Compound  Case  Method  Remark  Ga 2p XPS binding energy shift vs. the mean over Ga atoms in the defect-free film [eV]
a-InGaO (In:Ga = 1:5)  Ga atom (neighbours O at 1.93, 1.94, 1.97 and 2.03 Å; H at 1.58 Å; nearest metal Ga at 2.73 Å; 1.58 Å from the defect) at an O vacancy holding two H (charge 0; as two H on metals; the missing O was bonded to 3 Ga; nearest metals Ga at 2.0 Å, Ga at 2.0 Å, Ga at 2.5 Å, Ga at 3.2 Å and Ga at 3.6 Å)  LAK ΔSCF on r2SCAN geometries  not checked against measurements; a learned potential made the glass  -0.46